PH<sub>3</sub> on a-HfO<sub>2</sub> with 6.7 F per nm², molecular adsorption, coverage 0.84 nm⁻² by rev-vdW-DF2//r2SCAN+rVV10 (remark: not checked against measurements; one small patch, and a learned potential made the glass; the surface is metastable, as it has a lower form; a bond of the surface opens) -> adsorption energy (negative if bound) -0.75 eV
CO adsorbed on the Ru(10-15) surface with 8.9 preadsorbed CO per nm², slab area 1.35 × 10⁻¹⁴ cm² per cell by rev-vdW-DF2 (remark: this method missed its lab check on clean surfaces; the layer rearranges into a higher form than its reference, and a lower one may exist; the search may have missed a lower arrangement of the layer) -> adsorption energy E<sub>ads</sub> (negative = bound) -1.76 eV, coverage-induced change in adsorption energy from the clean surface (positive if weaker) 0.41 eV